Task: estimate the GGA-PBEsol result for randomly placed interstitial O atoms in RhSi (Pnma) (3.0 per 100 lattice sites) (remark: many defects may have changed form on relaxing).
Answer: typical nearest-neighbour O–O separation 5.37 angstrom, typical shortest O–Rh distance for each O atom 2.04 angstrom, typical shortest O–Si distance for each O atom 1.74 angstrom, typical nearest-neighbour Rh–Rh separation 2.83 angstrom, typical shortest Rh–Si distance for each Rh atom 2.38 angstrom and typical nearest-neighbour Si–Si separation 2.67 angstrom

Task: estimate the GGA-PBEsol result for randomly placed interstitial O atoms in cubic rhodium aluminide (Pm3̄m) (concentration of 2.8 per 100 host sites).
Answer: typical nearest-neighbour O–O separation 4.44 angstrom, typical shortest O–Al distance for each O atom 1.78 angstrom, typical shortest O–Rh distance for each O atom 2.06 angstrom, typical nearest-neighbour Al–Al separation 2.94 angstrom, typical shortest Al–Rh distance for each Al atom 2.52 angstrom and typical nearest-neighbour Rh–Rh separation 2.95 angstrom

Q: What does GGA-PBEsol give for randomly placed interstitial O atoms in cubic Al1 Mo3 (Pm3̄n) (concentration of 6.2 per 100 host sites)?
A: The typical nearest-neighbour O–O separation is 2.96 angstrom, the typical shortest O–Al distance for each O atom is 1.76 angstrom, the typical shortest O–Mo distance for each O atom is 1.99 angstrom, the typical nearest-neighbour Al–Al separation is 4.15 angstrom, the typical shortest Al–Mo distance for each Al atom is 2.69 angstrom and the typical nearest-neighbour Mo–Mo separation is 2.46 angstrom.

Q: What does GGA-PBEsol give for randomly placed interstitial O atoms in IrAl (Pm-3m) (11.8 per 100 lattice sites) (remark: a cell changed shape, which a film might not allow; not fully relaxed)?
A: The typical nearest-neighbour O–O separation is 2.77 angstrom, the typical shortest O–Al distance for each O atom is 1.82 angstrom, the typical shortest O–Ir distance for each O atom is 2.06 angstrom, the typical nearest-neighbour Al–Al separation is 2.90 angstrom, the typical shortest Al–Ir distance for each Al atom is 2.49 angstrom and the typical nearest-neighbour Ir–Ir separation is 2.84 angstrom.